DFT results

At the r²SCAN with semicore states level, an In atom (bonded to 6 O at 2.05 to 2.50 Å) in a-InGaZnO4 obtained at a quenching rate of 270 K ps⁻¹ (no defects, quench #2) (remark: such values missed their lab check, which had only other elements; a learned potential made the glass) shows a C_Q(¹¹⁵In) of 218 MHz.